First-principles data

With AMSET without the carriers' screening of phonons (r2SCAN's bands fitted to HSE06's, with spin-orbit coupling), we obtain for CdGe<sub>6</sub>Te<sub>7</sub> (space group R3m) a μ<sub>h</sub> (AMSET, 600 K) of 20 cm²/Vs, an AMSET-predicted Seebeck coefficient α at n<sub>h</sub> = 10¹⁹ cm⁻³ and T = 600 K of 354 uV/K, a hole mobility μ<sub>h</sub> at 600 K along the second-highest-mobility axis (AMSET) of 25 cm²/Vs, a polar optical phonon scattering rate of holes in the pure crystal at 600 K of 115.2 per ps, a polar optical phonon (POP) fraction of intrinsic hole scattering at 600 K of 80 % and an AMSET electrical conductivity at 600 K for a hole concentration of 10¹⁹ cm⁻³ of 31 S/cm.
Calculations on monoclinic GaTe (space group C2/m) with AMSET without the carriers' screening of phonons (r2SCAN's bands fitted to HSE06's, with spin-orbit coupling) yield a μ<sub>h</sub> (AMSET, 600 K) of 27 cm²/Vs, a p-type PF_max (AMSET, 600 K) of 12.2 μW/(cm K²), an AMSET-predicted Seebeck coefficient α at n<sub>h</sub> = 10¹⁹ cm⁻³ and T = 600 K of 387 uV/K, a dimensionless figure of merit at 600 K, optimized over hole concentration, for an assumed phonon thermal conductivity of 0.54, a hole mobility μ<sub>h</sub> at 600 K along the second-highest-mobility axis (AMSET) of 24 cm²/Vs and a polar optical phonon scattering rate of holes in the pure crystal at 600 K of 88.6 per ps.
With AMSET without the carriers' screening of phonons (r2SCAN's bands fitted to HSE06's, with spin-orbit coupling), we obtain for SrThN<sub>2</sub> (space group R-3m) (temperature: 600, bands: hse06, carriers: holes, doping: 19) a μ<sub>h</sub> (AMSET, 600 K) of 9 cm²/Vs, a hole mobility μ<sub>h</sub> at 600 K along the second-highest-mobility axis (AMSET) of 11 cm²/Vs, a polar optical phonon (POP) fraction of intrinsic hole scattering at 600 K of 98 %, a polar optical phonon scattering rate of holes in the pure crystal at 600 K of 232.1 per ps, a hole mobility at p = 10¹⁹ cm⁻³ and 600 K (AMSET) of 9 cm²/Vs and an AMSET electrical conductivity at 600 K for a hole concentration of 10¹⁹ cm⁻³ of 14 S/cm.
With AMSET without the carriers' screening of phonons (r2SCAN's bands fitted to HSE06's, with spin-orbit coupling), we obtain for CdZnSb2 (space group Pca21) a μ<sub>h</sub> (AMSET, 600 K) of 150 cm²/Vs, a p-type PF_max (AMSET, 600 K) of 32.7 μW/(cm K²), an AMSET-predicted Seebeck coefficient α at n<sub>h</sub> = 10¹⁹ cm⁻³ and T = 600 K of 306 uV/K, a dimensionless figure of merit at 600 K, optimized over hole concentration, for an assumed phonon thermal conductivity of 1.04, a hole mobility μ<sub>h</sub> at 600 K along the second-highest-mobility axis (AMSET) of 118 cm²/Vs and a polar optical phonon scattering rate of holes in the pure crystal at 600 K of 35.8 per ps.
Calculations on CaSn<sub>4</sub>Te<sub>5</sub> (space group I4/m) (temperature: 600, bands: hse06, carriers: holes, doping: 19) with AMSET without the carriers' screening of phonons (r2SCAN's bands fitted to HSE06's, with spin-orbit coupling) yield a μ<sub>h</sub> (AMSET, 600 K) of 139 cm²/Vs, a hole mobility μ<sub>h</sub> at 600 K along the second-highest-mobility axis (AMSET) of 137 cm²/Vs, a polar optical phonon (POP) fraction of intrinsic hole scattering at 600 K of 95 %, a polar optical phonon scattering rate of holes in the pure crystal at 600 K of 66.2 per ps, a hole mobility at p = 10¹⁹ cm⁻³ and 600 K (AMSET) of 134 cm²/Vs and an AMSET electrical conductivity at 600 K for a hole concentration of 10¹⁹ cm⁻³ of 215 S/cm.
Calculations on Zn<sub>2</sub>AuInTe<sub>4</sub> (space group I-4) (temperature: 600, bands: hse06, carriers: holes, doping: 19) with AMSET without the carriers' screening of phonons (r2SCAN's bands fitted to HSE06's, with spin-orbit coupling) yield a μ<sub>h</sub> (AMSET, 600 K) of 55 cm²/Vs, a hole mobility μ<sub>h</sub> at 600 K along the second-highest-mobility axis (AMSET) of 51 cm²/Vs, a polar optical phonon (POP) fraction of intrinsic hole scattering at 600 K of 93 %, a polar optical phonon scattering rate of holes in the pure crystal at 600 K of 63.4 per ps, a hole mobility at p = 10¹⁹ cm⁻³ and 600 K (AMSET) of 45 cm²/Vs and an AMSET electrical conductivity at 600 K for a hole concentration of 10¹⁹ cm⁻³ of 73 S/cm.
Calculations on CuAu2TaTe4 (space group P-42m) (temperature: 600, bands: hse06, carriers: holes, doping: 19) with AMSET without the carriers' screening of phonons (r2SCAN's bands fitted to HSE06's, with spin-orbit coupling) yield a μ<sub>h</sub> (AMSET, 600 K) of 128 cm²/Vs, a hole mobility μ<sub>h</sub> at 600 K along the second-highest-mobility axis (AMSET) of 180 cm²/Vs, a polar optical phonon (POP) fraction of intrinsic hole scattering at 600 K of 90 %, a polar optical phonon scattering rate of holes in the pure crystal at 600 K of 29.0 per ps, a hole mobility at p = 10¹⁹ cm⁻³ and 600 K (AMSET) of 81 cm²/Vs and an AMSET electrical conductivity at 600 K for a hole concentration of 10¹⁹ cm⁻³ of 130 S/cm.
With AMSET without the carriers' screening of phonons (r2SCAN's bands fitted to HSE06's, with spin-orbit coupling), we obtain for Cu4MgNb2Te8 (space group C222) (temperature: 600, bands: hse06, carriers: holes, doping: 19) a μ<sub>h</sub> (AMSET, 600 K) of 42 cm²/Vs, a hole mobility μ<sub>h</sub> at 600 K along the second-highest-mobility axis (AMSET) of 41 cm²/Vs, a polar optical phonon (POP) fraction of intrinsic hole scattering at 600 K of 95 %, a polar optical phonon scattering rate of holes in the pure crystal at 600 K of 48.8 per ps, a hole mobility at p = 10¹⁹ cm⁻³ and 600 K (AMSET) of 27 cm²/Vs and an AMSET electrical conductivity at 600 K for a hole concentration of 10¹⁹ cm⁻³ of 43 S/cm.
Calculations on Cd<sub>2</sub>AuGaTe<sub>4</sub> (space group I-4) (temperature: 600, bands: hse06, carriers: holes, doping: 19) with AMSET without the carriers' screening of phonons (r2SCAN's bands fitted to HSE06's, with spin-orbit coupling) yield a μ<sub>h</sub> (AMSET, 600 K) of 39 cm²/Vs, a hole mobility μ<sub>h</sub> at 600 K along the second-highest-mobility axis (AMSET) of 38 cm²/Vs, a polar optical phonon (POP) fraction of intrinsic hole scattering at 600 K of 94 %, a polar optical phonon scattering rate of holes in the pure crystal at 600 K of 82.0 per ps, a hole mobility at p = 10¹⁹ cm⁻³ and 600 K (AMSET) of 34 cm²/Vs and an AMSET electrical conductivity at 600 K for a hole concentration of 10¹⁹ cm⁻³ of 55 S/cm.
With AMSET without the carriers' screening of phonons (r2SCAN's bands fitted to HSE06's, with spin-orbit coupling), we obtain for Fe<sub>2</sub>ZnGa<sub>4</sub>Ge (space group Pnnm) (temperature: 600, bands: hse06, carriers: holes, doping: 19) a μ<sub>h</sub> (AMSET, 600 K) of 44 cm²/Vs, a hole mobility μ<sub>h</sub> at 600 K along the second-highest-mobility axis (AMSET) of 49 cm²/Vs, a polar optical phonon (POP) fraction of intrinsic hole scattering at 600 K of 99 %, a polar optical phonon scattering rate of holes in the pure crystal at 600 K of 59.6 per ps, a hole mobility at p = 10¹⁹ cm⁻³ and 600 K (AMSET) of 41 cm²/Vs and an AMSET electrical conductivity at 600 K for a hole concentration of 10¹⁹ cm⁻³ of 65 S/cm.
Calculations on Cu<sub>3</sub>Au<sub>3</sub>Nb<sub>2</sub>Se<sub>8</sub> (space group R3m) (temperature: 600, bands: hse06, carriers: holes, doping: 19) with AMSET without the carriers' screening of phonons (r2SCAN's bands fitted to HSE06's, with spin-orbit coupling) yield a μ<sub>h</sub> (AMSET, 600 K) of 44 cm²/Vs, a hole mobility μ<sub>h</sub> at 600 K along the second-highest-mobility axis (AMSET) of 47 cm²/Vs, a polar optical phonon (POP) fraction of intrinsic hole scattering at 600 K of 88 %, a polar optical phonon scattering rate of holes in the pure crystal at 600 K of 41.4 per ps, a hole mobility at p = 10¹⁹ cm⁻³ and 600 K (AMSET) of 27 cm²/Vs and an AMSET electrical conductivity at 600 K for a hole concentration of 10¹⁹ cm⁻³ of 43 S/cm.
With AMSET without the carriers' screening of phonons (r2SCAN's bands fitted to HSE06's, with spin-orbit coupling), we obtain for Ag<sub>3</sub>NSeO<sub>3</sub> (space group R3c) a μ<sub>h</sub> (AMSET, 600 K) of 1 cm²/Vs, a p-type PF_max (AMSET, 600 K) of 3.7 μW/(cm K²), an AMSET-predicted Seebeck coefficient α at n<sub>h</sub> = 10¹⁹ cm⁻³ and T = 600 K of 558 uV/K, a dimensionless figure of merit at 600 K, optimized over hole concentration, for an assumed phonon thermal conductivity of 0.21, a hole mobility μ<sub>h</sub> at 600 K along the second-highest-mobility axis (AMSET) of 1 cm²/Vs and a polar optical phonon scattering rate of holes in the pure crystal at 600 K of 557.2 per ps.
Calculations on ordered Mg<sub>0.25</sub>Hg<sub>0.75</sub>Te (space group P-43m) (temperature: 600, bands: hse06, carriers: holes, doping: 19) with AMSET without the carriers' screening of phonons (r2SCAN's bands fitted to HSE06's, with spin-orbit coupling) yield a μ<sub>h</sub> (AMSET, 600 K) of 20 cm²/Vs, a hole mobility μ<sub>h</sub> at 600 K along the second-highest-mobility axis (AMSET) of 20 cm²/Vs, a polar optical phonon (POP) fraction of intrinsic hole scattering at 600 K of 94 %, a polar optical phonon scattering rate of holes in the pure crystal at 600 K of 153.0 per ps, a hole mobility at p = 10¹⁹ cm⁻³ and 600 K (AMSET) of 19 cm²/Vs and an AMSET electrical conductivity at 600 K for a hole concentration of 10¹⁹ cm⁻³ of 31 S/cm.
Calculations on FeSi-type OsSi (space group P213) (temperature: 600, bands: hse06, carriers: holes, doping: 19) with AMSET without the carriers' screening of phonons (r2SCAN's bands fitted to HSE06's, with spin-orbit coupling) yield a μ<sub>h</sub> (AMSET, 600 K) of 37 cm²/Vs, a hole mobility μ<sub>h</sub> at 600 K along the second-highest-mobility axis (AMSET) of 37 cm²/Vs, a polar optical phonon (POP) fraction of intrinsic hole scattering at 600 K of 90 %, a polar optical phonon scattering rate of holes in the pure crystal at 600 K of 41.1 per ps, a hole mobility at p = 10¹⁹ cm⁻³ and 600 K (AMSET) of 32 cm²/Vs and an AMSET electrical conductivity at 600 K for a hole concentration of 10¹⁹ cm⁻³ of 52 S/cm.
Calculations on ZnGaAlGeN<sub>4</sub> (space group I-4) (temperature: 600, bands: hse06, carriers: holes, doping: 21) with AMSET (r2SCAN's bands fitted to HSE06's, with spin-orbit coupling) yield a μ<sub>h</sub> (AMSET, 600 K) of 10 cm²/Vs, a hole mobility μ<sub>h</sub> at 600 K along the second-highest-mobility axis (AMSET) of 10 cm²/Vs, a polar optical phonon (POP) fraction of intrinsic hole scattering at 600 K of 88 %, a polar optical phonon scattering rate of holes in the pure crystal at 600 K of 120.8 per ps, a μ<sub>h</sub> (AMSET, p = 10²¹ cm⁻³, T = 600 K) of 13 cm²/Vs and an electrical conductivity at a hole concentration of 10²¹ cm⁻³ and 600 K (AMSET) of 2128 S/cm.
Calculations on Ca<sub>6</sub>Sn<sub>2</sub>NH (space group Fm-3m) (temperature: 600, bands: hse06, carriers: holes, doping: 19) with AMSET without the carriers' screening of phonons (r2SCAN's bands fitted to HSE06's, with spin-orbit coupling) yield a μ<sub>h</sub> (AMSET, 600 K) of 32 cm²/Vs, a hole mobility μ<sub>h</sub> at 600 K along the second-highest-mobility axis (AMSET) of 32 cm²/Vs, a polar optical phonon (POP) fraction of intrinsic hole scattering at 600 K of 94 %, a polar optical phonon scattering rate of holes in the pure crystal at 600 K of 106.4 per ps, a hole mobility at p = 10¹⁹ cm⁻³ and 600 K (AMSET) of 28 cm²/Vs and an AMSET electrical conductivity at 600 K for a hole concentration of 10¹⁹ cm⁻³ of 45 S/cm.
With AMSET without the carriers' screening of phonons (r2SCAN's bands fitted to HSE06's, with spin-orbit coupling), we obtain for orthorhombic SnWO<sub>4</sub> a μ<sub>h</sub> (AMSET, 600 K) of 1 cm²/Vs, a p-type PF_max (AMSET, 600 K) of 3.5 μW/(cm K²), an AMSET-predicted Seebeck coefficient α at n<sub>h</sub> = 10¹⁹ cm⁻³ and T = 600 K of 544 uV/K, a dimensionless figure of merit at 600 K, optimized over hole concentration, for an assumed phonon thermal conductivity of 0.19, a hole mobility μ<sub>h</sub> at 600 K along the second-highest-mobility axis (AMSET) of 1 cm²/Vs and a polar optical phonon scattering rate of holes in the pure crystal at 600 K of 602.9 per ps.
Calculations on CdAlSbSe (space group R3m) (temperature: 600, bands: hse06, carriers: holes, doping: 19) with AMSET without the carriers' screening of phonons (r2SCAN's bands fitted to HSE06's, with spin-orbit coupling) yield a μ<sub>h</sub> (AMSET, 600 K) of 65 cm²/Vs, a hole mobility μ<sub>h</sub> at 600 K along the second-highest-mobility axis (AMSET) of 94 cm²/Vs, a polar optical phonon (POP) fraction of intrinsic hole scattering at 600 K of 93 %, a polar optical phonon scattering rate of holes in the pure crystal at 600 K of 69.3 per ps, a hole mobility at p = 10¹⁹ cm⁻³ and 600 K (AMSET) of 46 cm²/Vs and an AMSET electrical conductivity at 600 K for a hole concentration of 10¹⁹ cm⁻³ of 74 S/cm.
With AMSET without the carriers' screening of phonons (r2SCAN's bands fitted to HSE06's, with spin-orbit coupling), we obtain for PbAl2Te4 (space group Pccn) (temperature: 600, bands: hse06, carriers: holes, doping: 19) a μ<sub>h</sub> (AMSET, 600 K) of 1 cm²/Vs, a hole mobility μ<sub>h</sub> at 600 K along the second-highest-mobility axis (AMSET) of 2 cm²/Vs, a polar optical phonon (POP) fraction of intrinsic hole scattering at 600 K of 96 %, a polar optical phonon scattering rate of holes in the pure crystal at 600 K of 639.2 per ps, a hole mobility at p = 10¹⁹ cm⁻³ and 600 K (AMSET) of 1 cm²/Vs and an AMSET electrical conductivity at 600 K for a hole concentration of 10¹⁹ cm⁻³ of 2 S/cm.
Calculations on AuAlGeSe<sub>4</sub> (space group I-4) (temperature: 600, bands: hse06, carriers: holes, doping: 19) with AMSET without the carriers' screening of phonons (r2SCAN's bands fitted to HSE06's, with spin-orbit coupling) yield a μ<sub>h</sub> (AMSET, 600 K) of 4 cm²/Vs, a hole mobility μ<sub>h</sub> at 600 K along the second-highest-mobility axis (AMSET) of 5 cm²/Vs, a polar optical phonon (POP) fraction of intrinsic hole scattering at 600 K of 89 %, a polar optical phonon scattering rate of holes in the pure crystal at 600 K of 232.4 per ps, a hole mobility at p = 10¹⁹ cm⁻³ and 600 K (AMSET) of 4 cm²/Vs and an AMSET electrical conductivity at 600 K for a hole concentration of 10¹⁹ cm⁻³ of 6 S/cm.
Calculations on HgIn<sub>4</sub>P<sub>4</sub>S (space group R3m) with AMSET without the carriers' screening of phonons (r2SCAN's bands fitted to HSE06's, with spin-orbit coupling) yield a μ<sub>h</sub> (AMSET, 600 K) of 16 cm²/Vs, a p-type PF_max (AMSET, 600 K) of 14.2 μW/(cm K²), an AMSET-predicted Seebeck coefficient α at n<sub>h</sub> = 10¹⁹ cm⁻³ and T = 600 K of 395 uV/K, a dimensionless figure of merit at 600 K, optimized over hole concentration, for an assumed phonon thermal conductivity of 0.46, a hole mobility μ<sub>h</sub> at 600 K along the second-highest-mobility axis (AMSET) of 22 cm²/Vs and a polar optical phonon scattering rate of holes in the pure crystal at 600 K of 137.1 per ps.
With AMSET without the carriers' screening of phonons (r2SCAN's bands fitted to HSE06's, with spin-orbit coupling), we obtain for HgCd<sub>2</sub>Te<sub>3</sub> (space group Cmc2<sub>1</sub>) (temperature: 600, bands: hse06, carriers: holes, doping: 19) a μ<sub>h</sub> (AMSET, 600 K) of 19 cm²/Vs, a hole mobility μ<sub>h</sub> at 600 K along the second-highest-mobility axis (AMSET) of 20 cm²/Vs, a polar optical phonon (POP) fraction of intrinsic hole scattering at 600 K of 95 %, a polar optical phonon scattering rate of holes in the pure crystal at 600 K of 140.1 per ps, a hole mobility at p = 10¹⁹ cm⁻³ and 600 K (AMSET) of 17 cm²/Vs and an AMSET electrical conductivity at 600 K for a hole concentration of 10¹⁹ cm⁻³ of 28 S/cm.
With AMSET without the carriers' screening of phonons (r2SCAN's bands fitted to HSE06's, with spin-orbit coupling), we obtain for AgZn<sub>2</sub>AlTe<sub>4</sub> (space group I-42m) a μ<sub>h</sub> (AMSET, 600 K) of 35 cm²/Vs, a p-type PF_max (AMSET, 600 K) of 14.9 μW/(cm K²), an AMSET-predicted Seebeck coefficient α at n<sub>h</sub> = 10¹⁹ cm⁻³ and T = 600 K of 372 uV/K, a dimensionless figure of merit at 600 K, optimized over hole concentration, for an assumed phonon thermal conductivity of 0.59, a hole mobility μ<sub>h</sub> at 600 K along the second-highest-mobility axis (AMSET) of 34 cm²/Vs and a polar optical phonon scattering rate of holes in the pure crystal at 600 K of 82.5 per ps.
Calculations on Cu<sub>2</sub>ZnGeTe<sub>4</sub> (space group Pc) (temperature: 600, bands: hse06, carriers: holes, doping: 19) with AMSET without the carriers' screening of phonons (r2SCAN's bands fitted to HSE06's, with spin-orbit coupling) yield a μ<sub>h</sub> (AMSET, 600 K) of 123 cm²/Vs, a hole mobility μ<sub>h</sub> at 600 K along the second-highest-mobility axis (AMSET) of 134 cm²/Vs, a polar optical phonon (POP) fraction of intrinsic hole scattering at 600 K of 87 %, a polar optical phonon scattering rate of holes in the pure crystal at 600 K of 23.1 per ps, a hole mobility at p = 10¹⁹ cm⁻³ and 600 K (AMSET) of 86 cm²/Vs and an AMSET electrical conductivity at 600 K for a hole concentration of 10¹⁹ cm⁻³ of 138 S/cm.